Simulation summary

cubic In2Ti6O (Fm-3m, cubic); SCAN (remark: doubtful: it includes the strain energy of another functional's geometry); ΔEf: -0.87 eV/atom
hexagonal In3Co2Y3 (P-62m, hexagonal); SevenNet-l3i5 (machine-learned potential); ΔEf: -0.35 eV/atom
In5AlP4As2 (P3m1); HSE06 (remark: doubtful: it includes the strain energy of another functional's geometry); ΔEf: -0.38 eV/atom
monoclinic Ni2VSe6 (C2/m, monoclinic); r2SCAN+rVV10; ΔEf: -0.46 eV/atom
monoclinic SnTi2Zn2O8 (C2/m, monoclinic); r2SCAN+rVV10; ΔEf: -2.46 eV/atom
CdBe3S3Se (Pmm2); PET-OMat-S (machine-learned potential); ΔEf: -0.84 eV/atom
monoclinic C4H9AsO4S (Pc, monoclinic); r2SCAN+D4; ΔEf: -0.46 eV/atom
Cs2Mg2Zn6As3P3 (Fmm2), Fmm2 order with 57% unlike pairs; r2SCAN; ΔEf: -0.52 eV/atom
trigonal Al2In4N3As3 (P3m1, trigonal); MACE-MPA-0 (machine-learned potential); ΔEf: -0.05 eV/atom
orthorhombic W3Ti5CN3 (Imm2, orthorhombic); SevenNet-l3i5 (machine-learned potential); ΔEf: -0.76 eV/atom
cubic GaCo4Fe8Ge3 (P-43m, cubic); AM05 (remark: doubtful: it includes the strain energy of another functional's geometry); ΔEf: -0.20 eV/atom
monoclinic ZnAu6Mn (C2/m, monoclinic); r2SCAN (remark: doubtful: it includes the strain energy of another functional's geometry); ΔEf: -0.17 eV/atom